DFT results

* gaseous Ti(C15H27NSi)(C4H6) (C15H27NSi has SMILES Cc1c(C)c(C)[c-]([Si](C)(C)[N-]C(C)(C)C)c1C, C4H6 has SMILES C=CC=C), from the crystal with space group P212121, 4 formula units per primitive cell, an ordered model of a disordered crystal: r²SCAN on an unrelaxed geometry taken from a crystal energy of the S = 1 state relative to the S = 0 state 174 kJ/mol
* gaseous Ti(C18H24N2)(NMe2)2 (C18H24N2 has SMILES CC1(C)CC(C)(C)CC(c2ccc[n-]2)(c2ccc[n-]2)C1), from the crystal with space group P21/c, 4 formula units per primitive cell: r²SCAN on an unrelaxed geometry taken from a crystal energy of the S = 1 state relative to the S = 0 state 245 kJ/mol